First-principles data

r2SCAN+rVV10 run on CaMg₂As₂ (101̄1) on Ba₂In₂O₅ (100) finished: work of interfacial separation = 1.99 J/m2, smallest cross-interface atomic separation = 1.89 Å, interface dipole = -1.32 eV
r2SCAN+rVV10 run on Ti (101̄1) on TiAl (110) finished: work of interfacial separation = 3.83 J/m2, smallest cross-interface atomic separation = 2.69 Å, Φ(film) − Φ(substrate) = -0.314 eV
r2SCAN+rVV10 run on Mn₅Ge₃ (0001) on tetragonal HfO₂ (101) (remark: this method failed a lab check: work of separation) finished: work of interfacial separation = 1.20 J/m2
r2SCAN+rVV10 run on cubic ZnS (110) on KTbS₂ (101̄4), lattice match 2 finished: work of interfacial separation = 0.421 J/m2, smallest cross-interface atomic separation = 2.35 Å, interface dipole = 0.965 eV
r2SCAN+rVV10 run on cubic ZrO₂ (111) on RbDyO₂ (0001) finished: work of interfacial separation = 0.283 J/m2, smallest cross-interface atomic separation = 3.35 Å, interface dipole = 1.85 eV
r2SCAN+rVV10 run on Pm-3m Ca3SnO(100) on I4/mmm SrO2(001) finished: work of interfacial separation = 0.729 J/m2, smallest cross-interface atomic separation = 2.22 Å, interface dipole = 0.139 eV
r2SCAN+rVV10 run on tetragonal HfO₂ (001) on ZnO (101̄0) finished: work of interfacial separation = 1.87 J/m2, smallest cross-interface atomic separation = 1.95 Å, interface dipole = 0.816 eV
r2SCAN+rVV10 run on VNi₃ (001) on cubic LaAlO₃ (100), lattice match 2 (remark: this method failed a lab check: work of separation) finished: work of interfacial separation = 2.12 J/m2
r2SCAN+rVV10 run on C2/m NbAs2(20-1) on Fm-3m TaN(100) finished: work of interfacial separation = 2.01 J/m2, smallest cross-interface atomic separation = 2.56 Å, Φ(film) − Φ(substrate) = 1.91 eV
r2SCAN+rVV10 run on ScGe (010) on Cu₂WS₄ (001) (remark: this method failed a lab check: work of separation) finished: work of interfacial separation = 1.16 J/m2
r2SCAN+rVV10 run on Ar (110) on MoO₃ (100) finished: work of interfacial separation = 0.0927 J/m2, smallest cross-interface atomic separation = 3.25 Å, interface dipole = -0.121 eV
r2SCAN+rVV10 run on tetragonal BaTiO₃ (210) on SnSe (010) (Cmcm) finished: work of interfacial separation = 0.892 J/m2, smallest cross-interface atomic separation = 2.13 Å, interface dipole = -2.07 eV
r2SCAN+rVV10 run on SrMg₂Bi₂ (0001) on Cs₂ZrCl₆ (111) finished: work of interfacial separation = 0.256 J/m2, smallest cross-interface atomic separation = 2.71 Å, interface dipole = 0.743 eV
r2SCAN+rVV10 run on Hf (0001) on SrGa₄O₇ (100) (remark: this method failed a lab check: work of separation) finished: work of interfacial separation = 3.58 J/m2
r2SCAN+rVV10 run on Pt₃Si (111̄) on WC (112̄0) finished: work of interfacial separation = 4.79 J/m2, smallest cross-interface atomic separation = 2.12 Å, Φ(film) − Φ(substrate) = 0.401 eV
r2SCAN+rVV10 run on I4/m Nb5Se4(110) on R-3c Al2O3(01-12), fit 2 (remark: this method failed a lab check: work of separation) finished: work of interfacial separation = 0.797 J/m2